tetragonal NiAg2Al4 (space group I4mm) / HSE06 hybrid DFT (remark: doubtful: it includes the strain energy of another functional's geometry) / energy of formation: -0.17 eV per atom
orthorhombic Au3Cu (space group Pmmn) / DFT (PBEsol) / density of states within about 0.4 eV of the Fermi level: 0.296 states/eV per atom
MgSiO3 post-perovskite (space group Cmcm), Nb substituting for Mg, 1 in 12 / N12 (remark: doubtful: it includes the strain energy of another functional's geometry) / substitution energy: 5.57 eV
vacancy-ordered double perovskite rubidium hexachlorozirconate, Cl_i^{0} defect, 36-site supercell / DFT-LDA / net spin moment of the cell: 1 μB / largest spin moment on one atom: 0.390 μB